DFT results

a-InGaZnO4 (cooling rate 3 K/ps), Ga atom (bonded to 4 O; 3.15 Å from the defect) at an O vacancy (charge +2; the missing O was bonded to 2 In and 1 Ga; nearest metals In at 2.5 Å, In at 2.6 Å, Ga at 2.6 Å, Ga at 3.2 Å and Zn at 3.2 Å)
functional: HSE06 on r2SCAN geometries
remark: such values missed their lab check; a learned potential made the glass
quadrupole coupling C_Q of ⁷¹Ga: 14.7 MHz